{"compound": "In₅As₂PSe₃", "space_group": "Pmm2", "method": "HSEsol", "E_f [eV/atom]": -0.46}
{"compound": "Y₆Pt₇Ag", "space_group": "R-3", "system": "(14-50)-oriented surface", "method": "r2SCAN", "E_vac − EF [eV]": 3.50}
{"compound": "W2Pt2C", "space_group": "R-3m", "method": "r2SCAN", "calculated density [g/cc]": 18.97, "decomposition energy (negative if stable) [meV atom⁻¹]": 174, "cohesive energy Ec [eV/atom]": 7.09, "D(EF) [per eV per atom]": 0.75}
{"compound": "NbNi₈InGa₆", "space_group": "Pm-3m", "method": "HSE06", "computed band gap [eV]": 0.00}
{"compound": "SiBAsO6", "space_group": "C2", "system": "(100) surface, against: CdTe", "method": "band alignment (HSE06, as a correction to r2SCAN+rVV10)", "HSE06 conduction band offset relative to CdTe for the most stable surface [eV]": -0.13, "hybrid-functional (HSE06) hole barrier ΔEv from CdTe for the most stable surface [eV]": 5.04, "HSE06 min(CBO, VBO) vs. CdTe [eV]": -0.13}
{"compound": "CsCuMgAl₄Ge₄S₁₂", "space_group": "I-4", "method": "r2SCAN+rVV10", "net magnetic moment μ [μB per atom]": 0.00}
{"compound": "BaHfN2", "space_group": "P4/nmm", "method": "r2SCAN+rVV10", "calculated density [g/cc]": 8.05, "cohesive energy Ec [eV/atom]": 6.27}
{"compound": "Hg₄Ge₂₃", "space_group": "Pm-3n", "method": "r2SCAN", "bulk modulus K [GPa]": 65}